Calculated properties

MnP-type NiSi(001) [Pnma], thickness t = 8.5 Å by RPBE -> average DOS within approximately ±0.2 eV of the Fermi level 0.523 states/eV per atom
Nb2CN [R-3m], (10-10) surface, 3.6 Å film by DFT (PBEsol) -> average DOS within approximately ±0.2 eV of the Fermi level 0.485 states/eV per atom
NbWGe2Si2 [C2/m], (100) surface, 4.1 Å film by DFT (r2SCAN) -> average DOS within approximately ±0.2 eV of the Fermi level 0.723 states/eV per atom
ReSb4 [P-1] by DFT (PBEsol) -> average DOS within approximately ±0.2 eV of the Fermi level 0.359 states/eV per atom
ReTiSi(10-10) [P-62m], thickness t = 19.7 Å by DFT (r2SCAN) -> average DOS within approximately ±0.2 eV of the Fermi level 0.444 states/eV per atom
VTaC2 [R-3m] by DFT-LDA -> average DOS within approximately ±0.2 eV of the Fermi level 0.405 states/eV per atom, ⟨v_F⟩ 4.966 10⁵ m/s
Ni4GeSi(100) [Pmn21], thickness t = 5.6 Å by DFT (PBEsol) -> average DOS within approximately ±0.2 eV of the Fermi level 0.636 states/eV per atom
NbTiSi4(110) [F222], thickness t = 8.3 Å by r2SCAN+SOC -> average DOS within approximately ±0.2 eV of the Fermi level 0.414 states/eV per atom
FeMn(101) [P4/mmm], thickness t = 5.9 Å by DFT (PBEsol) (remark: doubtful) -> average DOS within approximately ±0.2 eV of the Fermi level 2.187 states/eV per atom
TiAl2 [I41/amd], (001) surface, 12.1 Å film by DFT (PBEsol) -> average DOS within approximately ±0.2 eV of the Fermi level 0.477 states/eV per atom
ZrTe2 [P-3m1], ultrathin sheet, thickness of 2 layers by DFT-LDA -> average DOS within approximately ±0.2 eV of the Fermi level 0.326 states/eV per atom
MnCo2 [P-3m1], (0001) surface, 5.9 Å film by DFT (r2SCAN) (remark: doubtful) -> average DOS within approximately ±0.2 eV of the Fermi level 1.408 states/eV per atom
NiFe4 [I4/m] by DFT-LDA -> average DOS within approximately ±0.2 eV of the Fermi level 0.837 states/eV per atom, near-E_F spin polarization -54.47 %, largest single-site spin moment (m_max) 2.603 μ_B
NiCoFe2(110) [P4/mmm], thickness t = 8.2 Å by DFT (PBE) -> average DOS within approximately ±0.2 eV of the Fermi level 0.753 states/eV per atom, near-E_F spin polarization -66.17 %, largest single-site spin moment (m_max) 2.954 μ_B
SnCuO2 [P4mm], ultrathin sheet, thickness of 3 layers by PBE+D3 (remark: doubtful) -> average DOS within approximately ±0.2 eV of the Fermi level 0.372 states/eV per atom
FeCo3, (001) film, about 8 Å thick ({111} on the underlying cubic axes), with Al for the outermost Fe by DFT (PBE) -> average DOS within approximately ±0.2 eV of the Fermi level 1.142 states/eV per atom, near-E_F spin polarization -57.59 %, largest single-site spin moment (m_max) 1.621 μ_B
BaAl4, (100) film, about 9 Å thick by DFT (PBE) -> average DOS within approximately ±0.2 eV of the Fermi level 0.509 states/eV per atom
hexagonal VSi2 by BLYP -> average DOS within approximately ±0.2 eV of the Fermi level 0.580 states/eV per atom
Tl2Au(101) [I4/mcm], thickness t = 4.4 Å by DFT (r2SCAN) -> average DOS within approximately ±0.2 eV of the Fermi level 0.457 states/eV per atom
CoRhAs(010) [Pnma], thickness t = 5.7 Å by DFT (PBE) -> average DOS within approximately ±0.2 eV of the Fermi level 1.027 states/eV per atom, near-E_F spin polarization -37.62 %, largest single-site spin moment (m_max) 0.852 μ_B
NiCoHfSi2(100) [P4/nmm], thickness t = 7.4 Å by DFT (PBEsol) -> average DOS within approximately ±0.2 eV of the Fermi level 0.796 states/eV per atom
PbTh(11-20) [R-3m], thickness t = 7.0 Å by DFT (r2SCAN) -> average DOS within approximately ±0.2 eV of the Fermi level 0.944 states/eV per atom
fcc Pd(111), thickness t = 8.9 Å by LDA (VWN) -> average DOS within approximately ±0.2 eV of the Fermi level 2.206 states/eV per atom
Al2LaGe2 [P-3m1] by MS2 -> average DOS within approximately ±0.2 eV of the Fermi level 0.369 states/eV per atom
Nb2ZrCN2(001) [I4/mmm], thickness t = 6.7 Å by DFT (PBE) -> average DOS within approximately ±0.2 eV of the Fermi level 0.304 states/eV per atom
Ni2GeSi(100) [P21], thickness t = 9.1 Å by DFT (r2SCAN) -> average DOS within approximately ±0.2 eV of the Fermi level 0.342 states/eV per atom
Cd3Sc(0001) [P63/mmc], thickness t = 12.0 Å by WC -> average DOS within approximately ±0.2 eV of the Fermi level 0.574 states/eV per atom
HfSi [P63/mmc] by MS2 (remark: doubtful) -> average DOS within approximately ±0.2 eV of the Fermi level 0.267 states/eV per atom, ⟨v_F⟩ 5.182 10⁵ m/s
CdLi2SiGe2(11-20) [R3m], thickness t = 8.7 Å by PBEsol+D3(BJ) (remark: doubtful) -> average DOS within approximately ±0.2 eV of the Fermi level 0.116 states/eV per atom
AlNbHfC(11-20) [P-3m1], thickness t = 6.4 Å by DFT (PBE) -> average DOS within approximately ±0.2 eV of the Fermi level 0.676 states/eV per atom
TiSi(010) [Cmmm], thickness t = 8.3 Å by DFT-LDA -> average DOS within approximately ±0.2 eV of the Fermi level 0.856 states/eV per atom
Ti [Fm-3m], (001) surface, 6.1 Å film by revPBE -> average DOS within approximately ±0.2 eV of the Fermi level 2.355 states/eV per atom